Compound; Case; Functional; Remark; Result
5-layer stack of BN in Ab Ca Ac Cb Bc stacking; sites labeled bottom to top, uppercase for anions and lowercase for cations; optB86b-vdW; not checked against measurements; "a (fixed at the monolayer value) 2.510 angstrom; binding energy per interface between layers 25.45 meV/Å^2; dipole potential step (upper vacuum relative to lower vacuum) 4.2 mV; vertical 2D polarization (up is positive) 0.037 pC/m"
3-layer WSe2 slab with the stacking sequence AbA-BaB-AbA; sites labeled bottom to top, uppercase for anions and lowercase for cations; optB86b-vdW; not checked against measurements; "a (fixed at the monolayer value) 3.297 angstrom; binding energy per interface between layers 25.35 meV/Å^2; dipole potential step (upper vacuum relative to lower vacuum) 0.0 mV; vertical 2D polarization (up is positive) 0.000 pC/m"
5-layer WS2 with AbA BcB AbA BcB AbA stacking; sites labeled bottom to top, uppercase for anions and lowercase for cations; r2SCAN+rVV10; -; "a (fixed at the monolayer value) 3.173 angstrom; dipole potential step (upper vacuum relative to lower vacuum) 0.0 mV; vertical 2D polarization (up is positive) 0.000 pC/m"
a 3-layer stack of H-MoTe2 in AbA BcB CbC stacking; sites lettered from the bottom, anions in capitals; DFT-LDA; not checked against measurements; "a (fixed at the monolayer value) 3.465 angstrom; dipole potential step (upper vacuum relative to lower vacuum) -69.9 mV; vertical 2D polarization (up is positive) -0.619 pC/m"
parallel-stacked bilayer MoS2 along the AbA BcB → AbA CaC sliding path; out-of-plane pressure of 0.5 GPa, stacking labeled bottom to top, anions in uppercase; optB86b-vdW; not checked against measurements; "a (fixed at the monolayer value) 3.161 angstrom; change in the electrostatic potential jump, upper minus lower vacuum 135.2 mV; reversible 2D polarisation P⊥ (half the absolute change in perpendicular dipole moment per unit area) 0.599 pC/m; second-order 2D elastic constant C11 of a single sheet 138.8 N/m; second-order 2D elastic constant C12 of a single sheet 32.5 N/m"
bilayer of α-In2Se3 (fourfold side down) sliding from AbBcA BcCaB to AbBcA CaAbC stacking; sites labeled bottom to top, uppercase for anions and lowercase for cations; r2SCAN+rVV10; a layer's own planes slip at some shifts, so it may keep its form only by symmetry; a (fixed at the monolayer value) 4.028 angstrom
3L WS2/MoS2/WS2 (AbA BcB AbA, bottom → top); stacking sequence read from the bottom up, capital letters denote anions, lattice-matched by strain; DFT-LDA; not checked against measurements; "a-axis lattice constant 3.127 angstrom; dipole potential step (upper vacuum relative to lower vacuum) 0.0 mV; vertical 2D polarization (up is positive) 0.000 pC/m"
trilayer with WSe2 outer layers and a MoSe2 middle layer, arranged AbA CaC AcA starting from the lowest layer; stacking sequence read from the bottom up, capital letters denote anions, lattice-matched by strain; rev-vdW-DF2; not checked against measurements; "a-axis lattice constant 3.297 angstrom; binding energy per interface between layers 22.76 meV/Å^2; dipole potential step (upper vacuum relative to lower vacuum) 53.1 mV; vertical 2D polarization (up is positive) 0.470 pC/m"